According to r2SCAN+rVV10, the band of the antisymmetric deformation of CH3 bonded to N (mixed with the umbrella of CH3 bonded to N; 8 modes per cell) at the reacting site after the step O-H* + SiMe2(NMe2)2 → O-SiMe(NMe2)2* + CH4 on a-SiO2 surface at a coverage of 4.1 OH/nm² (1.5 nm² per periodic cell) (remark: not checked against measurements; one small patch, and a learned potential made the glass; the product may have lower forms) has an integrated IR absorption intensity per cell, polarised along the surface normal of 20 km/mol.
At the DFT-r2SCAN level, an O atom (bonded to 1 In, 1 Ga and 1 Zn at 1.79 to 2.14 Å) in amorphous InGaZnO4 (pristine structure from quench run 5) (remark: such values missed their lab check; a learned potential made the glass) shows a ¹⁷O quadrupolar coupling constant C_Q of 5.50 MHz and an electric-field-gradient (EFG) asymmetry η of 0.65.